Simulation summary

According to binary-encounter-Bethe (BEB) theory on Hartree-Fock orbitals with an ωB97M-V threshold, gaseous Ti(NEt2)2 (name: bis(diethylamido)titanium) (remark: not checked against measurements; Hartree-Fock's electronic state may differ from DFT's) has a total electron-impact ionization cross section at 50 eV of 28.3 Å², a total electron-impact ionization cross section at 70 eV of 30.1 Å², a total electron-impact ionization cross section at 100 eV of 29.4 Å², a total electron-impact ionization cross section at 200 eV of 23.4 Å², a total electron-impact ionization cross section at 500 eV of 13.8 Å² and a total electron-impact ionization cross section at 1000 eV of 8.38 Å².
At the DFT (r2SCAN) level, amorphous gallium zinc oxide (2:1 Ga:Zn) with one O replaced by Cl (charge +1, as a chloride ion, with Cl bonded to Ga at 2.27 Å, Zn at 2.30 Å) (remark: a learned potential made the glass) shows a highest harmonic wavenumber of the defect's atoms, with the host held of 318 cm-1 and a Bader charge of that Cl of -0.63 e.
According to HSE06 on r2SCAN geometries, an O atom (bonded to 3 Ga; 3.60 Å from the defect) at interstitial H (charge -1; as a hydroxyl; nearest metals Ga at 2.0 Å, Ga at 2.5 Å, Ga at 2.5 Å, Ga at 3.1 Å and Ga at 3.7 Å) in non-crystalline Ga2O3 (remark: such values missed their lab check; a learned potential made the glass; metals trap two of the electrons, and in HSE06 such forms are almost never as stable as charge +1) has a quadrupole coupling C_Q of ¹⁷O of 4.89 MHz.
At the r2SCAN+rVV10 level, a free-standing (101) film of 5 cation layers cut from tetragonal (P42/nmc) ZrO2 (indexed on a 3.6 × 3.6 × 5.2 Å cell, with 1 × (O added as a peroxide) on each face per 45 Å² cell) (remark: not checked against measurements) shows a spacing between cation layers 1 and 2 (counted from the surface, mean of both faces) of 2.904 Å and a spacing between cation layers 2 and 3 (counted from the surface, mean of both faces) of 2.952 Å.
At the transition-state theory on optB88-vdW//r2SCAN+rVV10 level, the reaction Hf(NMe2)4 → Hf(NMe2)3* + NMe2* (Hf(NMe2)4 = tetrakis(dimethylamido)hafnium) at a full inhibitor layer of 3-hexyne (bound by hexyne → C6H9* + ½ H2; 3.3 per nm²) on bare Mo(110) slab (1.54 nm² cell, gas at 10 Pa) (remark: not checked against measurements; a structure isn't fully relaxed; from a constrained structure, not a true saddle; the final products' energy is unknown; with estimated vibrations) shows a log10 of the net rate per site in s⁻¹, ignoring competing reactions (150 °C) of -36.6, a log10 of the net rate per site in s⁻¹, ignoring competing reactions (250 °C) of -30.8 and a log10 of the net rate per site in s⁻¹, ignoring competing reactions (350 °C) of -26.9.
At the r2SCAN on r2SCAN+rVV10 geometries level, a surface Si atom (bonded to H and 2 Si, and to O of the adsorbate; level with the adsorbate-free surface's top heavy atom) beside reacted SOCl2 (split into ClOS (on Si) and Cl (on Si)) on Si(100)-(2×1), with one H on each dimer atom (coverage 0.85 per nm²) (remark: other products may be lower) shows a Bader charge of Si (ground state) of 1.34 e and a Bader charge of Si (with the core hole, counting its charge) of 0.39 e.
At the transition-state theory on HSE06-D3(BJ)//r2SCAN+rVV10 level, the reaction O-W(NtBu)2(NMe2)* + H2O → O-W(NtBu)2(OH)* + HNMe2 (co-reactant's ligand exchange; following O-H* + W(NtBu)2(NMe2)2 → O-W(NtBu)2(NMe2)* + HNMe2; the grafted W is bonded to one O of the surface) on α-cristobalite SiO2(101) with 4.9 single silanols per nm² (1.63 nm² cell) (remark: r2SCAN+rVV10 missed its lab check on barriers; the products lie above the transition state) shows a log10 of the rate of crossing the barrier in s⁻¹ (from the gas at 1 Torr, per free site, 100 °C) of 1.7, a log10 of the rate of crossing the barrier in s⁻¹ (from the gas at 1 Torr, per free site, 200 °C) of 1.6, a log10 of the rate of crossing the barrier in s⁻¹ (from the gas at 1 Torr, per free site, 300 °C) of 1.5, a log10 of the rate of crossing the barrier in s⁻¹ (from the gas at 1 Torr, per free site, 400 °C) of 1.4, a log10 of the rate constant of crossing the barrier in s⁻¹ (from the adsorbed state, 100 °C) of 3.6 and a log10 of the rate constant of crossing the barrier in s⁻¹ (from the adsorbed state, 200 °C) of 5.3.
According to DFT (r2SCAN), oxygen vacancy near the SiO2/Si(111) interface (2.5 Å into the amorphous SiO2 from interface 2, at a site bonded to 2 Si) (remark: one site in one model; one charge is only metastable; a lower state of another sort isn't counted; the same calculation in HSE06 missed its lab check) has a transition level above valence band of Si (+1/0) of -2.64 eV.
According to r2SCAN ΔSCF, the As vacancy in gallium arsenide (charge +1, atom: Ga with 3 As at 2.40 Å, 2.9 Å from the defect) (remark: such values missed their lab check, which had only other elements; one k-point can split like atoms by about 0.3 eV) has a core-level Ga 2p binding-energy shift (relative to the perfect crystal) of 0.70 eV, an initial-state part of the Ga 2p shift (relative to the perfect crystal) of 0.79 eV and a final-state (screening) part of the Ga 2p shift (relative to the perfect crystal) of -0.09 eV.
According to r2SCAN+rVV10, hydroxylated bixbyite In2O3(111) (3.4 bridging OH nm⁻²) after exchange of 2.3 OH nm⁻² for Br (1.78 nm² cell) has a number of broken back bonds in the cell of 0.0.
According to optB88-vdW//r2SCAN+rVV10, the reaction aniline → NHPh* + H* (by N-H scission, with the H going to the surface's O) on (2×2)-O/Ru(0001) with 1/4 ML of O at hcp sites (1.01 nm² cell) (remark: r2SCAN+rVV10 missed its lab check on barriers; the saddle may be that of another motion) has an activation barrier (from the adsorbed state) of 0.99 eV and a transition-state energy (relative to the separated reactants) of -0.65 eV.
At the r2SCAN ΔSCF on HSE06 geometries level, a Zr atom (bonded to 7 O at 2.09 to 2.64 Å and 1 H at 2.15 Å; bonded to the added H; 3.6 Å into the orthorhombic Hf0.5Zr0.5O2 from the interface) at interstitial H (charge -1; 4.1 Å into the orthorhombic Hf0.5Zr0.5O2 from the interface) in a stack of o-Hf0.5Zr0.5O2(100) on a-SiO2 (remark: atoms' shifts narrowly missed their lab check; one small model of the interface; the alloy is an ordered stand-in) shows a core-level Zr 3d binding-energy shift (relative to the same atom without the defect) of -0.17 eV.